{"formula": "OH-terminated α-cristobalite SiO2(101) with 4.9 OH nm⁻² as single silanols", "case": "reaction O-Sn(NMe2)(OH)2* + H2O → O-Sn(OH)3* + HNMe2 (co-reactant's ligand exchange; following O-H* + Sn(NMe2)4 → O-Sn(NMe2)3* + HNMe2 and then O-Sn(NMe2)3* + H2O → O-Sn(NMe2)2(OH)* + HNMe2 and then O-Sn(NMe2)2(OH)* + H2O → O-Sn(NMe2)(OH)2* + HNMe2; the grafted Sn is bonded to one O of the surface), 1.63 nm² cell", "xc": "r2SCAN+rVV10", "d_Sn–O (newly formed bond, final state) [Å]": 1.94}